Computed values

We ran r2SCAN+rVV10 on one Ga atom on a free-standing 1H-WSe2 sheet with a WSe3 vacancy complex cut from the top side, three Se neighbours of the missing W being absent (adsorbed from below) (remark: this method missed its lab check) and found that its vertical displacement from the sheet midplane, upward positive is -2.69 angstrom. We ran r2SCAN+rVV10 on one F atom on defective freestanding ML 1H-WS2 (single S vacancy in the top plane) (landing site when arriving from above) and found that its guest z-position relative to the sheet's mid-plane, positive upward is 1.34 angstrom, its net atomic charge of F from Bader analysis is -0.72 e, its on-site magnetic moment of F within the PAW radius is 0.05 Bohr magnetons, its shortest guest–sheet F–W distance is 2.15 angstrom, its maximum atomic displacement in the sheet is 0.19 angstrom and its net spin magnetic moment μ_s is 1 Bohr magnetons. When single Cd atom on suspended single-layer 1T-HfSe2 with one V_Se in the top face (adsorbed from below) is calculated with r2SCAN+rVV10 (remark: this method missed its lab check), the vertical displacement from the sheet midplane, upward positive is -4.36 angstrom.